First-principles data

r2SCAN meta-GGA predicts that a La5Si3/silicon(001) Schottky contact, with Pt segregated at the interface has an areal energy density of the interface of -0.34 J/m2.
r2SCAN meta-GGA gives a tantalum disulfide/SiGe(001) Schottky contact an areal energy density of the interface of 0.49 J/m2.
r2SCAN meta-GGA predicts that a Hf5Si3/silicon(001) Schottky contact, with Ti segregated at the interface has an areal energy density of the interface of 0.68 J/m2.
r2SCAN meta-GGA predicts that an Au3Cu/gallium nitride (000-1) Schottky contact has an areal energy density of the interface of 1.32 J/m2.
r2SCAN meta-GGA gives a pentatungsten trisilicide/gallium arsenide (110) Schottky contact an areal energy density of the interface of 1.65 J/m2.
r2SCAN meta-GGA predicts that La on CdTe(110) has an areal energy density of the interface of -3.34 J/m2.
r2SCAN meta-GGA predicts that a LaCu2/Ga2AsSb(110) Schottky contact has an areal energy density of the interface of -1.23 J/m2.
r2SCAN meta-GGA predicts that a copper diselenide/4H-SiC(000-1) Schottky contact has an areal energy density of the interface of 1.06 J/m2.
r2SCAN meta-GGA gives a Ti2Pd3/germanium(001) Schottky contact an areal energy density of the interface of 0.30 J/m2.
r2SCAN meta-GGA gives Au2Pb on Si(111) an areal energy density of the interface of 0.54 J/m2.
r2SCAN meta-GGA gives ZrRu on 4H-SiC(0001) an areal energy density of the interface of 1.89 J/m2.
r2SCAN meta-GGA predicts that a TiCu/silicon(001) Schottky contact has an areal energy density of the interface of -0.38 J/m2.
r2SCAN meta-GGA gives a platinum digermanide/cadmium telluride (110) Schottky contact an areal energy density of the interface of 0.80 J/m2.
r2SCAN meta-GGA predicts that WIr on AlP(001) has an areal energy density of the interface of 1.09 J/m2.
r2SCAN meta-GGA predicts that MoNi3 on GaP(001) has an areal energy density of the interface of 0.40 J/m2.
r2SCAN meta-GGA gives an Er3Si5/zinc sulfide (001) Schottky contact an areal energy density of the interface of -0.51 J/m2.
r2SCAN meta-GGA predicts that Ni2Ga3 on GaAs(110) has an areal energy density of the interface of 1.17 J/m2.
r2SCAN meta-GGA predicts that a RhBi2/3C-SiC(001) Schottky contact has an areal energy density of the interface of 1.39 J/m2.
r2SCAN meta-GGA predicts that a LaRh2/4H-SiC(000-1) Schottky contact has an areal energy density of the interface of 0.78 J/m2.
r2SCAN meta-GGA gives a gold/InAlP2(001) Schottky contact an areal energy density of the interface of 0.39 J/m2.
r2SCAN meta-GGA predicts that Hf2Ga on AlN(10-10) has an areal energy density of the interface of 1.61 J/m2.
r2SCAN meta-GGA gives an iridium monosilicide/silicon(110) Schottky contact, with In segregated at the interface an areal energy density of the interface of 1.17 J/m2.
r2SCAN meta-GGA predicts that an YAg/aluminum nitride (000-1) Schottky contact has an areal energy density of the interface of 1.02 J/m2.
r2SCAN meta-GGA predicts that a Lu3Si5/silicon(110) Schottky contact, with Pt segregated at the interface has an areal energy density of the interface of 0.04 J/m2.
r2SCAN meta-GGA gives a Ru2Si/silicon(001) Schottky contact, with N segregated at the interface an areal energy density of the interface of -0.31 J/m2.
r2SCAN meta-GGA predicts that a chromium/InGaP2(110) Schottky contact has an areal energy density of the interface of 1.29 J/m2.
r2SCAN meta-GGA predicts that a hafnium/6H-SiC(000-1) Schottky contact has an areal energy density of the interface of -0.83 J/m2.
r2SCAN meta-GGA predicts that Ir2Si on GaN(000-1) has an areal energy density of the interface of 1.40 J/m2.
r2SCAN meta-GGA gives a NbRh/diamond(001) Schottky contact an areal energy density of the interface of 3.84 J/m2.
r2SCAN meta-GGA gives Ag3Sb on CdS(0001) an areal energy density of the interface of 0.49 J/m2.
r2SCAN meta-GGA gives LaTe on AlGaN2(10-10) an areal energy density of the interface of 0.87 J/m2.
r2SCAN meta-GGA gives a ScIn3/InAlP2(001) Schottky contact an areal energy density of the interface of 0.06 J/m2.